Calculated properties

stishovite (SiO2) (P42/mnm), N substituting for O, under +1% of biaxial strain in the (001) plane, 12.5% N | DFT (r2SCAN) | net spin moment of the cell 1 μB | largest spin moment on one atom 0.605 μB
CsNaH2O2 (Pm, no. 6), neutral V_Na defect, 48-atom simulation cell | MS2 | net spin moment of the cell 1 μB | largest spin moment on one atom 0.295 μB
SrTiGeO5 (P21/c, no. 14), neutral V_O defect (site 4 of 5), 32-atom simulation cell | DFT (PBEsol) | net spin moment of the cell 1.945 μB | largest spin moment on one atom 0.368 μB
hafnium titanate (I-4m2, no. 119), F_O defect (next to 2 Hf and 1 Ti), on 1 of 20 sublattice sites | DFT (PBE) (remark: doubtful) | net spin moment of the cell 0.111 μB | largest spin moment on one atom 0.023 μB
phase III nitrate of potash, Ba_K defect, on 1 of 7 sublattice sites | DFT (PBEsol) | net spin moment of the cell 0.967 μB | largest spin moment on one atom 0.097 μB
BiSbSeTe2, neutral V_Sb defect in a sheet, 35-atom simulation cell | PBE+D3(BJ) | net spin moment of the cell 0.954 μB | largest spin moment on one atom 0.049 μB
Ga3AlO6 (R3, no. 146), Pb_Al defect, on 1 of 4 sublattice sites | PW91 (remark: doubtful) | net spin moment of the cell 0.926 μB
HfSnS4 (P3m1, no. 156), P_S defect (site 3 of 4), dopant: P, 25% | PBE+D3(BJ) (remark: doubtful) | net spin moment of the cell 0.091 μB | largest spin moment on one atom 0.037 μB